Calculated properties

Q: What does LAK give for TiNi$_{2}$Cu in Pmmn (axes labelled so that a is shorter than b) (remark: not checked against measurements)?
A: The ballistic conductance per area (across the (111) plane) is 0.625 ×10¹⁵ S/m² and the ballistic conductance per area (mean over all planes) is 0.631 ×10¹⁵ S/m².

Task: estimate the ωB97M-V//PBE0-D3(BJ) result for the gas-phase reaction TiBr(OMe)3 → Ti(OMe)3 + Br (remark: unsure, as CCSD(T) disagrees).
Answer: bond dissociation enthalpy at 298 K 331.0 kJ/mol, Gibbs energy of reaction at 298 K and 1 bar 280 kJ/mol, Gibbs energy of reaction at 500 K and 1 bar 244 kJ/mol and Gibbs energy of reaction at 700 K and 1 bar 208 kJ/mol

Q: What does PBEsol ΔSCF on r²SCAN+rVV10 geometries give for an N atom (in a molecule with no bond to the surface; bonded to 2 C and Si; one of 2 alike) of intact adsorbed SiH(NMe2)3 on α-cristobalite SiO$_{2}$(101) surface with 4.9 single silanol groups per nm² (adsorbate coverage of 0.61 per nm²) (remark: not checked against measurements)?
A: The core-level N 1s binding-energy shift (relative to N bonded to 2 C and Si in gaseous SiH(NMe2)3) is -0.01 eV.

Task: estimate the scalar-relativistic PBE0 result for the silicon–strontium neutral-atom pair in isolation (lowest potential curve found, separated-atom asymptote set to zero) (remark: not checked against measurements).
Answer: interaction energy (0.2 Å apart) 9963.3 eV, interaction energy (0.25 Å apart) 6150.8 eV, interaction energy (0.3 Å apart) 4003.1 eV, interaction energy (0.35 Å apart) 2745.2 eV, interaction energy (0.4 Å apart) 1971.9 eV and interaction energy (0.45 Å apart) 1462.2 eV

Q: What does r²SCAN+rVV10//rev-vdW-DF2 give for SiFCH3* ⟶ SiCH3* + F* at the Si-terminated (011) facet of IrSi (lattice constants b < a < c) (remark: the same calculation in rev-vdW-DF2 missed its lab check)?
A: The activation barrier from the adsorbed reactant is 0.48 eV.

Task: estimate the rev-vdW-DF2 with HSE06 band edges result for Br at the As position in zinc-blende indium arsenide in F-43m (μ_i = μ_i(pure element) for every species) (remark: not checked against measurements).
Answer: formation energy with Fermi level in mid gap -0.40 eV and most stable charge with Fermi level in mid gap 2 e

Task: estimate the rev-vdW-DF2 result for an ordered monolayer of the thiol C10H5F17S (R-SH → RS* + H*, R = 1H,1H,2H,2H-perfluorodecyl, H* on a surface anion) on adsorbate-free anatase TiO$_{2}$(101) (packing density 2.58 molecules/nm², 1 per supercell) (remark: this kind of calculation missed its lab check; such tilts were far too large; protons moved, so the layer isn't quite the equation's product).
Answer: tilt of the tails from the surface normal 50 degrees

Task: estimate the r²SCAN+rVV10 result for Mo adatom (single) on Mo(110), top layer Mo_3Pb in composition (remark: the adatom is metastable, as it's lower once it enters or rearranges the surface; the added element's arrangement is assumed).
Answer: energy change on exchange with a surface atom -1.978 eV

Q: What does r²SCAN + one-dimensional multiphonon theory with HSE06 coupling give for the Vac$_{O}$–Sn$_{Ga}$ pair in InGaZnO$_{4}$ in P2/m (cations ordered, O site, first shell of 1 Ga + 3 In with mean distance 2.15 Å, m$_{tot}$ = 0 μB at q = +3 and 1 μB at q = +2, metastable (not lowest-energy) state at q = +2) (remark: one charge is never the lowest (negative U); the pair isn't bound at some charges; one vibration describes it poorly; from an extrapolated curve; near or past the s-wave limit, so it only shows fast capture; such values missed their lab check badly, and real capture can be far faster)?
A: The direct multiphonon capture cross-section at 300 K (electron capture at charge +3) is 2.8e-11 cm².

Task: estimate the r²SCAN ΔSCF on r²SCAN+rVV10 geometries result for a Si atom (in Cl5Si2; bonded to 3 Cl and Si) of reacted Si2Cl6 (split into Cl5Si2 (on O) and Cl (with no bond to the surface)) on HfO$_{2}$ (amorphous, 6.7 surface OH per nm²) (adsorbate coverage of 0.84 per nm²) (remark: not checked against measurements; one small patch, and a learned potential made the glass; other products may be lower).
Answer: core-level Si 2p3/2 binding-energy shift (relative to Si bonded to 3 Cl and Si in gaseous Si2Cl6) -1.74 eV, initial-state part of the Si 2p3/2 shift (relative to Si bonded to 3 Cl and Si in gaseous Si2Cl6) -0.80 eV and final-state (screening) part of the Si 2p3/2 shift (relative to Si bonded to 3 Cl and Si in gaseous Si2Cl6) -0.94 eV

Q: What does PBEsol + Boltzmann transport with a constant mean free path give for Ba$_{3}$Al$_{5}$ in P6$_{3}$/mmc (r2SCAN lattice parameters and atomic positions) (remark: the same calculation in r2SCAN missed its lab check; the mean Hall coefficient's sign depends on the scattering that is assumed)?
A: The ordinary weak-field Hall coefficient at 295 K (negative if electron-like) (field along a) is 5.54 ×10⁻¹⁰ m³/C, the ordinary weak-field Hall coefficient at 295 K (negative if electron-like) (field along c) is 1.08 ×10⁻¹⁰ m³/C and the ordinary weak-field Hall coefficient at 295 K (negative if electron-like) (averaged over directions) is 4.05 ×10⁻¹⁰ m³/C.

Task: estimate the ωB97M(2)//PBE0-D3(BJ) result for the gas-phase reaction SnCl3(OEt) → SnCl2(OEt) + Cl.
Answer: bond dissociation enthalpy at 298 K 355.6 kJ/mol

Task: estimate the r2SCAN result for the Cl$_{i}$–C$_{Si}$ pair in Si-I (charge +1, C1 symmetry, local vibrational mode: the 2nd highest of 3, mainly a stretch of Si-C).
Answer: harmonic wavenumber 590 cm-1, harmonic wavenumber (64-site cell, one k-point) 603 cm-1, harmonic wavenumber (¹³C in place of ¹²C at the defect's C) 572 cm-1 and harmonic wavenumber (³⁰Si in place of ²⁸Si at a Si 2.01 Å from the defect's C) 588 cm-1

Q: What does PBEsol give for Ca-doped SrTiO$_{3}$ perovskite (4 Ca replacing Sr per 8 f.u.) (one quasi-random cell, (001) film clamped to the lattice of SrRuO3, space group Pm, pseudocubic axes a ≤ b) (remark: not checked against measurements; the perovskite cell's tilts and polarity may come from its cation order; for one orientation of the dopants; the cell is polar, so this may be a frozen ferroelectric's response; omits the quantum motion that keeps real SrTiO3 non-polar; includes local shifts around the defects)?
A: The ionic polarization from formal charges is 31.5 μC/cm².

Task: estimate the ωB97M-V//ωB97X-D3(BJ) result for the gas-phase dissociative electron attachment e⁻ + Mo(tBu)Cl5 → Mo(tBu)Cl4 + Cl⁻ (remark: not checked against measurements; the neutral has a lower form).
Answer: thermochemical threshold energy at 0 K -2.41 eV

Task: estimate the TASK on r²SCAN geometries result for the 3C polytype of SiC (F-43m) in which tellurium substitutes for 1.56% of the silicon atoms (7.6×10²⁰ dopants per cm³) (periodic charge-neutral doping, pristine r2SCAN lattice constants, SOC not included) (remark: the same calculation in HSE06 missed its lab check).
Answer: optical effective mass (undoped host with as many electrons in rigid bands) 0.348 m_e and unscreened plasma energy (undoped host with as many electrons in rigid bands) 2.45 eV

Q: What does RPBE give for C$_{S}$ in 2H-MoS$_{2}$ in P6$_{3}$/mmc (2H polytype, at the measured lattice, charge 0, C3v symmetry, local vibrational mode: the highest of 2, 2-fold degenerate)?
A: The harmonic wavenumber is 613 cm-1.

Task: estimate the r2SCAN result for N$_{B}$ in hexagonal BN (defect charge 0, lattice constants taken from experiment) (remark: such values missed their lab check, which had only other elements).
Answer: initial-state B 1s binding-energy shift from the perfect crystal (mean over 6 atoms 2.5 Å from the defect's centre) 0.20 eV and initial-state B 1s binding-energy shift from the perfect crystal (mean over 2 atoms 3.3 Å from the defect's centre) -0.08 eV

Task: estimate the scalar-relativistic r²SCAN result for an isolated pair of neutral Sr and Au atoms (lowest electronic state found).
Answer: energy of the next electron configuration found above the lowest (0.8 Å apart) 0.10 eV, energy of the next electron configuration found above the lowest (0.9 Å apart) 0.64 eV, energy of the next electron configuration found above the lowest (1 Å apart) 0.70 eV, energy of the next electron configuration found above the lowest (1.1 Å apart) 0.73 eV, energy of the next electron configuration found above the lowest (1.2 Å apart) 0.68 eV and energy of the next electron configuration found above the lowest (1.3 Å apart) 0.54 eV

Task: estimate the r²SCAN on r²SCAN+rVV10 geometries result for a surface O atom (bonded to 2 Zr, and to Mo of the adsorbate; 0.2 Å above the adsorbate-free surface's top heavy atom) beside intact adsorbed MoO2Cl2 on bare monoclinic ZrO2(-111) (coverage 0.75 per nm²) (remark: at best metastable, as a reacted form is lower).
Answer: Bader charge of O (ground state) -1.14 e and Bader charge of O (with the core hole, counting its charge) -0.74 e

Q: What does DD-r²SCAN give for Sn on Si's site in beta-Si3N4 in P63/m (net spin 1 μB at charge -1 and 0 μB at charge -2) (remark: one charge is never the lowest (negative U); it has rearranged away from the named sites; one vibration describes it poorly; such values missed their lab check)?
A: The Huang Rhys factor (charge -1, from the geometry of charge -2) is 50, the effective phonon energy (charge -1, along the -1/-2 configuration coordinate) is 23 meV, the Huang Rhys factor (charge -2, from the geometry of charge -1) is 150, the effective phonon energy (charge -2, along the -1/-2 configuration coordinate) is 17 meV and the emission width at 0 K (hole capture at charge -2) is 0.42 eV.

Task: estimate the ωB97M-V/C-PCM//B3LYP-D4 result for Ge–Ge scission by HCl in aqueous media (germanium modeled as the Ge(GeH$_{3}$)(OH)$_{2}$–GeH$_{3}$ cluster) (reactants plus 3 explicit H2O, preformed etchant complex conc. 1 M, direct non-adduct route) (remark: this method missed its lab check).
Answer: Gibbs energy of the reactant complex relative to the separated reactants (25 °C) 1.8 kJ/mol, Gibbs energy of the first transition state relative to the separated reactants (Ge-Cl forms and Ge-Ge breaks, 25 °C) 126.6 kJ/mol, Gibbs energy of the intermediate relative to the separated reactants (with the bond broken and a new group on the center, 25 °C) 125.9 kJ/mol and Gibbs energy of the product complex relative to the separated reactants (25 °C) -14.5 kJ/mol

Q: What does r2SCAN give for an H atom (neighbours Ga at 1.69 Å (which has 3 O), Ga at 1.87 Å (4 O); nearest O at 2.40 and 2.47 Å; H at 2.22 Å) at an O vacancy holding two H (charge 0; as two H on metals; the missing O was bonded to 3 Ga; nearest metals Ga at 1.6 Å, Ga at 1.8 Å, Ga at 2.7 Å, Ga at 2.8 Å and Ga at 3.4 Å) in Ga$_{2}$O$_{3}$ with an amorphous structure (remark: such values missed their lab check, which had only other elements; a learned potential made the glass)?
A: The quadrupole coupling C_Q of ²H is 0.055 MHz and the field-gradient asymmetry η is 0.20.

Task: estimate the r²SCAN+rVV10 result for the reaction Zn* + 2 F* + 2 N2H4(g) → Zn vacancy + ZnF2(N2H4)2(g) at a top Zn atom (originally bonded to 4 F and 1 O) on fluorinated w-ZnO(10$\bar{1}$0) (11.9 F/nm²) (1.34 nm² supercell) (remark: not checked against measurements; the surface is metastable, as it has a lower form).
Answer: overall reaction energy per atom removed 0.51 eV

Q: What does PBEsol at r²SCAN's lattice give for H$_{i}$ in zinc blende SiGe in F$\bar{4}$3m (an ordered alloy, charge -1, C3v symmetry, local vibrational mode: the 3rd highest of 3, mostly of atoms other than the defect's H, 2-fold degenerate)?
A: The harmonic wavenumber (64-site cell, one k-point) is 413 cm-1.

Q: What does r2SCAN give for substitutional Co on Ni sites at the (110) twin boundary of MnP-type NiSi (replacing nickel 2.9 Å from the grain-boundary plane, one solute atom for every 0.68 nm²) (remark: not checked against measurements)?
A: The segregation energy from a substitutional site in bulk NiSi (negative if bound) is 0.07 eV.

Q: What does PBEsol give for an isolated Ir adatom at the A-type step (square microfacet) of Rh(111) (remark: the adatom is metastable, as it's lower once it enters or rearranges the surface)?
A: The distance to the nearest Rh atom (at the step's foot) is 2.48 Å, the Bader charge (at the step's foot) is -0.13 e and the magnitude of its Hirshfeld spin moment (at the step's foot) is 0.00 μB.

Q: What does r²SCAN+SOC give for YGa$_{6}$ in P4/nbm (r2SCAN lattice parameters and atomic positions)?
A: The ballistic conductance per area (across the (001) plane) is 0.198 ×10¹⁵ S/m², the ballistic conductance per area (across the (100) plane) is 0.307 ×10¹⁵ S/m², the ballistic conductance per area (across the (110) plane) is 0.352 ×10¹⁵ S/m², the ballistic conductance per area (across the (101) plane) is 0.277 ×10¹⁵ S/m² and the ballistic conductance per area (across the (111) plane) is 0.317 ×10¹⁵ S/m².

Task: estimate the scalar-relativistic r²SCAN result for the magnesium–platinum neutral-atom pair in isolation (Φ = V/V$_{C}$, with V$_{C}$ the bare-nucleus Coulomb repulsion, lowest electronic state found) (remark: not checked against measurements; lacks spin-orbit coupling, which matters here).
Answer: screening function (1.5 Å apart) 0.00110, screening function (1.6 Å apart) 0.000631, screening function (1.8 Å apart) 4.66e-05, screening function (2 Å apart) -0.000244 and screening function (2.2 Å apart) -0.000367

Task: estimate the ωB97X-D3(BJ) result for the reactant complex of the gas-phase reaction MoH2Cp2 + SiCl(OSiH3)3 → MoH2CpCl + Si(OSiH3)3(cyclo[CHCHCHCHCH]) (singlet; second reactant: a molecular model of a chloride; surface modeled: silica).
Answer: Mo-C distance (bond that the reaction breaks) 2.22 Å, Mo-C Mayer bond order (bond that the reaction breaks) 2.48, Si-Cl distance (bond that the reaction breaks) 2.06 Å, Si-Cl Mayer bond order (bond that the reaction breaks) 1.09, Mo-Cl distance (bond that the reaction forms) 4.72 Å and Mo-Cl Mayer bond order (bond that the reaction forms) 0.00

Task: estimate the DLPNO-CCSD(T)/CBS//B3LYP-D4 plus ωB97M-V/SMD solvation result for the reaction HF + Zr(OH)$_{3}$(NH$_{2}$) → NH$_{3}$ + ZrF(OH)$_{3}$ in aqueous solution (1 mol dm⁻³ in pure water, undissociated forms, no explicit solvent) (remark: checked against only a few measurements; the continuum hydrates HF too weakly).
Answer: Gibbs energy of reaction at 25 °C -98.1 kJ/mol

Task: estimate the ωB97M-V with measured sublimation enthalpies and rev-vdW-DF2's formation energy of the solid result for the reaction 3 Rh(CH2CHCH2)(CO)2(g) + 4/3 Si3H8(g) → Rh3Si4(s) + 3 CH3CHCH2(g) + 6 CO(g) + 23/6 H2(g) (remark: this method missed its lab check).
Answer: reaction enthalpy at 298 K -7.30 eV